Computed values

Task: estimate the optB88-vdW result for W substituting for Ta (site 2 of 2) in TaSi2C3 (space group Cm) (1 in 6).
Answer: average DOS within approximately ±0.4 eV of the Fermi level 0.256 states/eV per atom

Task: estimate the mBEEF result for a neutral H interstitial in Cu4Al3 (space group R-3) (28-atom cell).
Answer: average DOS within approximately ±0.4 eV of the Fermi level 0.215 states/eV per atom

Q: What does SOGGA give for a neutral interstitial boron atom in NbFe2Pd9 (space group P4/mmm, no. 123) (48-atom cell) (remark: not the ground state)?
A: The average DOS within approximately ±0.4 eV of the Fermi level is 0.829 states/eV per atom, the spin polarization P close to the Fermi level is -47.44 %, the M_tot per cell is 34.29 μ_B and the maximum local spin moment is 3.352 μ_B.

Task: estimate the BEEF-vdW result for a neutral interstitial carbon atom in Sc3CoAl3Sn2 (space group P31m, no. 157) (27-atom cell).
Answer: average DOS within approximately ±0.4 eV of the Fermi level 0.464 states/eV per atom

Task: estimate the GFN1-xTB (tight binding) result for an aluminum atom occupying an indium lattice site in Ti3InS6 (space group R-3, no. 148) (1 in 4).
Answer: average DOS within approximately ±0.4 eV of the Fermi level 2.029 states/eV per atom

Q: What does WC give for Ni3Cu2Al (space group P-3, no. 147)?
A: The average DOS within approximately ±0.4 eV of the Fermi level is 0.909 states/eV per atom.

Q: What does DFT (LDA) give for a zinc atom occupying an indium lattice site (site 3 of 5) in In5AlN5As (space group P1, no. 1) (1 in 10)?
A: The average DOS within approximately ±0.4 eV of the Fermi level is 0.054 states/eV per atom.

Q: What does DFT-HSE06 give for CrPd2Au (space group P4/mmm, no. 123) (remark: doubtful: the run may have ended in a false, metastable or unconverged electronic or spin state)?
A: The average DOS within approximately ±0.4 eV of the Fermi level is 0.514 states/eV per atom, the spin polarization P close to the Fermi level is 48.27 % and the maximum local spin moment is 3.864 μ_B.

Q: What does DFT-HSE06 give for a neutral vanadium vacancy in Hf2Nb2VC5 (space group R-3m, no. 166) (40-atom cell)?
A: The average DOS within approximately ±0.4 eV of the Fermi level is 0.209 states/eV per atom.

Q: What does HISS give for Be substituting for Pd in VPd3 (space group Pm-3m) (1 in 24) (remark: doubtful: the cells may be in different spin or electronic states, so their differences needn't come from the stated change)?
A: The average DOS within approximately ±0.4 eV of the Fermi level is 0.427 states/eV per atom, the spin polarization P close to the Fermi level is 22.54 %, the M_tot per cell is 17.4 μ_B and the maximum local spin moment is 2.421 μ_B.

Q: What does r2SCAN+SOC give for neutral antisite germanium on the palladium sublattice in Sr2Pd3Ge (space group R-3m, no. 166) (24-atom cell)?
A: The average DOS within approximately ±0.4 eV of the Fermi level is 0.413 states/eV per atom.

Task: estimate the DFT (LDA) result for Ca3Cu7Zn2 (space group R-3m, no. 166).
Answer: average DOS within approximately ±0.4 eV of the Fermi level 0.469 states/eV per atom